DFT results

r2SCAN with spin–orbit coupling predicts that FeCoRh6 (space group P4/mmm) has a magnetocrystalline anisotropy K of 0.25 MJ/m³, a magnetocrystalline energy of 0.084 meV per magnetic atom, a magnetocrystalline anisotropy field μ₀H_A of 0.72 T, a magnetic hardness parameter κ of 0.64 and a theoretical maximum energy product of 155 kJ/m³. r2SCAN with spin–orbit coupling gives ZrFeAs (space group Pnma) a magnetocrystalline anisotropy K of 0.29 MJ/m³ and a magnetocrystalline energy of 0.086 meV per magnetic atom. r2SCAN with spin–orbit coupling gives Ta2CrRu5B2 (space group P4/mbm) a magnetocrystalline anisotropy K of -0.0063 MJ/m³ and a magnetocrystalline energy of -0.0050 meV per magnetic atom. r2SCAN with spin–orbit coupling gives GdNiSb (space group F-43m) a magnetocrystalline anisotropy K of -0.64 MJ/m³ and a magnetocrystalline energy of -0.26 meV per magnetic atom. r2SCAN with spin–orbit coupling predicts that β-manganese monoboride has a magnetocrystalline anisotropy K of 0.15 MJ/m³, a magnetocrystalline energy of 0.016 meV per magnetic atom, a magnetocrystalline anisotropy field μ₀H_A of 0.26 T, a magnetic hardness parameter κ of 0.30 and a theoretical maximum energy product of 251 kJ/m³. r2SCAN with spin–orbit coupling predicts that V$_6$FeRh (space group Cmmm) has a magnetocrystalline anisotropy K of 0.059 MJ/m³ and a magnetocrystalline energy of 0.0054 meV per magnetic atom. r2SCAN with spin–orbit coupling predicts that TiV$_5$Mn$_4$ (space group P4/mmm) has a magnetocrystalline anisotropy K of -0.19 MJ/m³ and a magnetocrystalline energy of -0.018 meV per magnetic atom. r2SCAN with spin–orbit coupling predicts that CuZn2MnS4 (space group I-42m) has a magnetocrystalline anisotropy K of -0.17 MJ/m³ and a magnetocrystalline energy of -0.17 meV per magnetic atom. r2SCAN with spin–orbit coupling predicts that GdGeSbO$_6$ (space group P312) has a magnetocrystalline anisotropy K of -0.024 MJ/m³ and a magnetocrystalline energy of -0.017 meV per magnetic atom. r2SCAN with spin–orbit coupling predicts that Mg$_2$MoNi$_9$ (space group R3m) has a magnetocrystalline anisotropy K of 0.043 MJ/m³ and a magnetocrystalline energy of 0.0037 meV per magnetic atom. r2SCAN with spin–orbit coupling predicts that CaScNi$_{10}$ (space group Pmmm) has a magnetocrystalline anisotropy K of 0.68 MJ/m³, a magnetocrystalline energy of 0.066 meV per magnetic atom, a magnetocrystalline anisotropy field μ₀H_A of 5.4 T, a magnetic hardness parameter κ of 2.91 and a theoretical maximum energy product of 20 kJ/m³. r2SCAN with spin–orbit coupling gives MgTi2S4 (space group C2/m) a magnetocrystalline anisotropy K of 0.045 MJ/m³ and a magnetocrystalline energy of 0.018 meV per magnetic atom. r2SCAN with spin–orbit coupling predicts that Zr$_5$Fe$_6$Al (space group Immm) has a magnetocrystalline anisotropy K of 0.0085 MJ/m³ and a magnetocrystalline energy of 0.0017 meV per magnetic atom. r2SCAN with spin–orbit coupling gives Ni$_8$Zn$_2$In (space group C2/m) a magnetocrystalline anisotropy K of 0.032 MJ/m³ and a magnetocrystalline energy of 0.0032 meV per magnetic atom. r2SCAN with spin–orbit coupling gives V$_3$GeCN (space group P-3m1) a magnetocrystalline anisotropy K of 0.066 MJ/m³ and a magnetocrystalline energy of 0.011 meV per magnetic atom. r2SCAN with spin–orbit coupling gives Fe$_4$Zn$_5$ (space group I4/mmm) a magnetocrystalline anisotropy K of -0.93 MJ/m³ and a magnetocrystalline energy of -0.17 meV per magnetic atom. r2SCAN with spin–orbit coupling predicts that Mg$_2$CrO$_4$ (space group C2/c) has a magnetocrystalline anisotropy K of 0.20 MJ/m³. r2SCAN with spin–orbit coupling gives NiRh4CuAl2 (space group P4/mmm) a magnetocrystalline anisotropy K of -0.39 MJ/m³ and a magnetocrystalline energy of -0.25 meV per magnetic atom. r2SCAN with spin–orbit coupling predicts that CrFeNi$_2$ (space group P4/mmm) has a magnetocrystalline anisotropy K of -0.092 MJ/m³ and a magnetocrystalline energy of -0.013 meV per magnetic atom. r2SCAN with spin–orbit coupling gives CoIr$_3$Ga$_4$ (space group I4/mmm) a magnetocrystalline anisotropy K of 2.00 MJ/m³ and a magnetocrystalline energy of 1.3 meV per magnetic atom. r2SCAN with spin–orbit coupling gives VFe$_9$Al$_2$ (space group P4/mmm) a magnetocrystalline anisotropy K of -0.44 MJ/m³ and a magnetocrystalline energy of -0.040 meV per magnetic atom. r2SCAN with spin–orbit coupling predicts that Ti3Nb2Co2 (space group C2/m) has a magnetocrystalline anisotropy K of 0.029 MJ/m³ and a magnetocrystalline energy of 0.0096 meV per magnetic atom. r2SCAN with spin–orbit coupling gives Sc4Co2RhGa (space group R-3m) a magnetocrystalline anisotropy K of 0.18 MJ/m³ and a magnetocrystalline energy of 0.077 meV per magnetic atom. r2SCAN with spin–orbit coupling predicts that chromium diboride (space group P6$_3$/mmc) has a magnetocrystalline anisotropy K of 0.0053 MJ/m³. r2SCAN with spin–orbit coupling predicts that Y$_3$NbCo$_8$ (space group R3m) has a magnetocrystalline anisotropy K of 0.079 MJ/m³, a magnetocrystalline energy of 0.011 meV per magnetic atom, a magnetocrystalline anisotropy field μ₀H_A of 0.41 T, a magnetic hardness parameter κ of 0.64 and a theoretical maximum energy product of 48 kJ/m³. r2SCAN with spin–orbit coupling gives Co$_3$Pt$_{13}$ (space group Amm2) a magnetocrystalline anisotropy K of 1.19 MJ/m³, a magnetocrystalline energy of 0.59 meV per magnetic atom, a magnetocrystalline anisotropy field μ₀H_A of 5.2 T, a magnetic hardness parameter κ of 2.11 and a theoretical maximum energy product of 67 kJ/m³. r2SCAN with spin–orbit coupling predicts that Co$_4$Zn$_5$ (space group I4/mmm) has a magnetocrystalline anisotropy K of 0.017 MJ/m³ and a magnetocrystalline energy of 0.0030 meV per magnetic atom. r2SCAN with spin–orbit coupling predicts that Mn<sub>3</sub>YSi<sub>2</sub> (space group No. 191) has a magnetocrystalline anisotropy K of 0.19 MJ/m³ and a magnetocrystalline energy of 0.038 meV per magnetic atom. r2SCAN with spin–orbit coupling predicts that Ni5Pt6Ge (space group Immm) has a magnetocrystalline anisotropy K of 0.17 MJ/m³ and a magnetocrystalline energy of 0.034 meV per magnetic atom. r2SCAN with spin–orbit coupling gives ScV$_2$Pt$_9$ (space group P4/mmm) a magnetocrystalline anisotropy K of 0.82 MJ/m³ and a magnetocrystalline energy of 0.47 meV per magnetic atom. r2SCAN with spin–orbit coupling predicts that VFe$_2$Pt (space group P4/mmm) has a magnetocrystalline anisotropy K of 1.79 MJ/m³, a magnetocrystalline energy of 0.20 meV per magnetic atom, a magnetocrystalline anisotropy field μ₀H_A of 7.1 T, a magnetic hardness parameter κ of 2.37 and a theoretical maximum energy product of 80 kJ/m³. r2SCAN with spin–orbit coupling gives Cr$_3$Ru (space group P4/mmm) a magnetocrystalline anisotropy K of -2.13 MJ/m³ and a magnetocrystalline energy of -0.23 meV per magnetic atom.